DFT results

With r2SCAN, we obtain for LaCoRuSi2 in I-4m2 a magnitude of the Co quadrupole coupling constant of 21.9 MHz, a maximum cobalt nuclear quadrupole resonance (NQR) frequency of 4.69 MHz, an electric field gradient (EFG) V_zz at ruthenium nuclei of 0.44 ×10²¹ V/m², a Ru-site field-gradient asymmetry parameter of 0.00, a magnitude of the Ru quadrupole coupling constant of 4.89 MHz and a maximum ruthenium nuclear quadrupole resonance (NQR) frequency of 1.47 MHz.

With r2SCAN, we obtain for TiV₄Mo₃ intermetallic in P4/mmm a nearest-neighbour V–Mo distance of 2.64 Å and a nearest-neighbour Ti–V distance of 2.69 Å.

With r2SCAN, we obtain for HgFeS₄C₄N₄ in I4̄ a depth of the other spin channel's band edge below the valence band maximum of 1.46 eV and an onset of opposite-spin states above the bottom of the conduction band of 0.67 eV.

Calculations on BaAgAl₂Sn intermetallic in I4mm with r2SCAN yield a number of 5s electrons per tin atom in filled states of 1.4, a barycentre of the filled part of the Sn 5s band referenced to the Fermi energy of -7.46 eV, a number of 5p electrons per tin atom in filled states of 3.2 and a barycentre of the filled part of the Sn 5p band referenced to the Fermi energy of -2.64 eV.

With r2SCAN, we obtain for the palladium gallium germanide PdGa₆Ge₂ in P6̄2m an unscreened Drude plasma energy of 6.10 eV, a smallest principal value of unscreened ħω_p of 5.67 eV, an energy of the lowest plasmon mode of 14.85 eV, a plasmonic figure of merit −ε′/ε″ at 633 nm of 0.77, a solar absorptivity of the opaque material of 21 % and a T_vis of a 10 nm film of 9 %.

Calculations on rock-salt ZrC in Fm3̄m with r2SCAN yield a reflectivity (450 nm) of 39 %, a reflectivity (550 nm) of 43 %, a reflectivity (633 nm) of 46 % and a reflectivity (650 nm) of 46 %.

With r²SCAN+rVV10, we obtain for C₂₂H₂₈CoN₂O₁₀ in P1̄ a second-order elastic constant C11 of 20.7 GPa, a second-order elastic constant C12 of 11.2 GPa, a second-order elastic constant C13 of 10.1 GPa, a second-order elastic constant C22 of 24.1 GPa, a second-order elastic constant C23 of 12.5 GPa and a second-order elastic constant C33 of 22.0 GPa.

With r2SCAN, we obtain for Sc₂CSb in R3̄m a lightness (L*) of 76, an a* coordinate in CIELAB color space of 1, a CIE b* of 3 and a C*_ab of 3.

Calculations on the strontium calcium zinc antimonide SrCaZnSb₂ in Cmc2₁ with r²SCAN+rVV10 yield a band gap pressure coefficient of -77.2 meV/GPa, a calculated band gap volume deformation potential of 3.10 eV, a calculated hydrostatic deformation potential of the lowest direct gap (dE/d ln V) of 2.29 eV and a B of 40.1 GPa.

Calculations on C₈H₈Cl₂N₄Zn in Ccce with r²SCAN+rVV10 yield a band gap pressure coefficient of -30.1 meV/GPa, a calculated band gap volume deformation potential of 0.54 eV, a calculated hydrostatic deformation potential of the lowest direct gap (dE/d ln V) of 0.54 eV and a B of 18.0 GPa.

Calculations on EuCoOS in P63mc with r2SCAN yield a volume-normalized absorption cross section of a small nanosphere in water (400–700 nm) of 8.2 μm²/μm³ and a volume-normalized absorption cross section of a small nanosphere in water (700–1350 nm) of 13 μm²/μm³.

Calculations on the radium mercury fluoride RaHg₂F₈ in I422 with r2SCAN yield an average volume per atom of 18.9 A^3/atom.

Calculations on Ni7AlSb2As2 in I4/mmm with r2SCAN yield a ΔH_f of -0.29 eV per atom.

Calculations on the strontium copper oxide SrCu₂O₂ in I4₁/amd with r2SCAN yield a number of 3d electrons per copper atom in filled states of 9.6, a centroid of the occupied Cu 3d PDOS (E_VBM = 0) of -1.78 eV, a number of 2p electrons per oxygen atom in filled states of 5.3 and a centroid of the occupied O 2p PDOS (E_VBM = 0) of -4.12 eV.

Calculations on YbHF₁₀B₂ in P2₁/m with r2SCAN yield a depth of the other spin channel's band edge below the valence band maximum of 0.73 eV and an onset of opposite-spin states above the bottom of the conduction band of 7.30 eV.

With r2SCAN, we obtain for the strontium calcium silicide SrCaSi₄ in P3̄m1 a Drude plasma energy ħΩ_p of 2.95 eV, a r.m.s. Fermi speed of 6.70 ×10⁵ m/s, a ρλ of 39.5 ×10⁻¹⁶ Ω m², a smallest intraband plasma frequency of 2.33 eV, a max. plasma freq. of 3.21 eV and a resistivity scaling figure of merit ρλ for the best axis of 33.3 ×10⁻¹⁶ Ω m².